{"compound": "CdIn₂GeN₄", "space_group": "Pmn2₁", "method": "r2SCAN+rVV10", "G [GPa]": 63, "modulus of elasticity [GPa]": 167}
{"compound": "Ti2S", "space_group": "Pnnm", "method": "GGA-PBEsol", "G [GPa]": 95, "modulus of elasticity [GPa]": 239}
{"compound": "Th5SiS4", "space_group": "Immm", "method": "r²SCAN", "G [GPa]": 43, "modulus of elasticity [GPa]": 115}
{"compound": "Ba₂CuScO₄", "space_group": "P4/mmm", "method": "r²SCAN", "G [GPa]": 39, "modulus of elasticity [GPa]": 103}